DFT results

When Ca2GeO4 (Pnma) is measured, the density is 3.53 g/cm³ (γ, olivine type).
Q: What does DFT-HSE06 give for calcium orthogermanate in Pnma?
A: The computed least direct gap is 5.57 eV, the computed band gap with spin-orbit coupling is 5.46 eV, the density is 3.54 g/cm³ and the energy above competing phases is -44 meV/atom.

In experiments on MgAs4 (P41212), the density is 4.62 g/cm³.
Q: What does HSEsol give for MgAs₄ in P4₁2₁2?
A: The computed least direct gap is 1.44 eV, the density is 4.73 g/cm³ and the energy above competing phases is -49 meV/atom.